DFT results

cyclo[C(CH2CH3)(SiI)CHCHCHCH](a) → cyclo[C(CH2CH3)(Si)CHCHCHCH](a) + I(a) step on a NiSi2(111) slab with Si termination by rev-vdW-DF2 (remark: not checked against measurements) -> ΔrE for separately adsorbed species 0.01 eV
Cu2O(100) with 5.6 bridging OH/nm² (model of native copper oxide), reaction OH* + BuPO3H2 → O2P(OH)Bu* + H2O (BuPO3H2 = butylphosphonic acid), 1.43 nm² cell by r²SCAN+rVV10 (remark: not checked against measurements) -> ΔEr for forming the adsorbed products from the non-interacting reactants -1.18 eV, reaction energy from the separated reactants to the separated products -1.03 eV, ΔE_rxn (separated reactants → separated products, surface annealed) -1.22 eV, ΔE_des (gaseous product) 0.15 eV
the reaction O2* → 2 O* on Ni/Si-terminated NiSi(010) (axes b < a < c) by optB88-vdW//rev-vdW-DF2 (remark: not checked against measurements) -> ΔrE for separately adsorbed species -4.12 eV
bare Ru(0001), reaction Hf(NMe2)4 → Hf(NMe2)3* + NMe2* (Hf(NMe2)4 = tetrakis(dimethylamido)hafnium) at a full inhibitor layer of C6H6 (bound by C6H6 → C6H6*; 2.5 per nm²), 1.57 nm² cell by optB88-vdW//r²SCAN+rVV10 (remark: not checked against measurements; the inhibitors move aside, over an unknown barrier) -> ΔEr for forming the adsorbed products from the non-interacting reactants 0.19 eV
amorphous SiO2 surface with an OH density of 4.1 nm⁻², reaction O-H* + Hf(OtBu)4 → O-Hf(OtBu)3* + tBuOH (Hf(OtBu)4 = tetrakis(tert-butoxo)hafnium) at a full inhibitor layer of acetic acid (bound by AcOH + OH* → C2H3O2* + H2O; 3.4 per nm²), less one molecule per cell,, 1.45 nm² cell by HSE06-D3(BJ)//r²SCAN+rVV10 (remark: not checked against measurements; one patch of a glass that a learned potential made; the slab has a lower form) -> ΔEr for forming the adsorbed products from the non-interacting reactants -1.27 eV
hydroxylated hexagonal La2O3(0001), with 10.0 OH per nm², etch step *La + *OH + HBr(g) → *La-Br + H2O(g) (HBr turning OH into H2O), 1.20 nm² cell by HSE06-D3(BJ)//r²SCAN+rVV10 (remark: not checked against measurements; the surface has many forms, and lower ones may exist; the surface is metastable, as it has a lower form) -> reaction energy from the separated reactants to the separated products -1.51 eV, reaction energy from the separated reactants to the separated products, at the best site found -1.74 eV, ΔE from separated reactants to adsorbed products, prior to desorption -1.87 eV
bond-breaking step that turns adsorbed SiHI3 into adsorbed SiHI2 plus iodine adatom on Co/Si-terminated CoSi(100) by r²SCAN+rVV10//rev-vdW-DF2 (remark: not checked against measurements; an adsorbate has partly split; the slab's lower magnetic state isn't used) -> ΔrE for separately adsorbed species -0.70 eV
amorphous Si3N4 with 4.3 NH2 and 4.3 NH per 100 Å² of surface, reaction N-H* + Ru(EtCp)(NC4H4) → N-Ru(NC4H4)* + EtCpH (Ru(EtCp)(NC4H4) = (ethylcyclopentadienyl)(pyrrolyl)ruthenium), 1.16 nm² cell by rev-vdW-DF2//r²SCAN+rVV10 (remark: not checked against measurements; a structure isn't fully relaxed; its edge-sharing tetrahedra may be unusually reactive; one patch of a glass that a learned potential made; the slab has a lower form) -> reaction energy from the separated reactants to the separated products 2.85 eV, ΔE_des (gaseous product) 2.02 eV
amorphous Al2O3 surface with an OH density of 7.2 nm⁻², reaction O-H* + MoCp2H2 → O-MoH2(C5H5)* + CpH (MoCp2H2 = bis(cyclopentadienyl)dihydridomolybdenum) at a full inhibitor layer of acetic acid (bound by AcOH + OH* → C2H3O2* + H2O; 5.4 per nm²), less one molecule per cell,, 1.11 nm² cell by ωB97M-V//r²SCAN+rVV10 (remark: not checked against measurements; one patch of a glass that a learned potential made; the reference layer relaxed to a lower form; the slab has a lower form) -> ΔEr for forming the adsorbed products from the non-interacting reactants 2.33 eV
reaction Mo(CH2CHCH)Cp(CO)2* → MoCp(CO)2* + CH2CHCH* on Mo(110) by r²SCAN+rVV10//rev-vdW-DF2 (remark: this method puts whole depositions too far uphill) -> ΔrE for separately adsorbed species -0.70 eV
Si(110) surface with its remaining dangling bonds terminated by H, reaction I* + H* → HI(g) (recombinative desorption) at two bonded surface atoms (Si-I and Si-H), 1.25 nm² cell by rev-vdW-DF2//r²SCAN+rVV10 (remark: not checked against measurements; other bonds change too) -> E_rxn to fully separated products 3.10 eV, reaction energy with products still adsorbed 2.52 eV, desorption energy of the volatile product 0.58 eV
H-transfer step from adsorbed CH2CHCHCH2 to the Ir(111) surface, CH2CHCHCH2* → CH2CHCCH2* + H* by r²SCAN+rVV10//rev-vdW-DF2 (remark: not checked against measurements) -> ΔrE for separately adsorbed species -0.42 eV